Calculated properties

Formula & Symmetry & Case & Theory & Mean B–N distance (defect B to 4 N neighbours) [angstrom] \\
\hline
cubic BN & - & interstitial B, charge +3, Td symmetry & PBEsol at r2SCAN's lattice & 1.524 \\
wurtzite GaN & P63mc & B on Ga's site next to Fe on Ga's site, charge 0, C1 symmetry & HSE06 at r2SCAN's lattice & 1.663 \\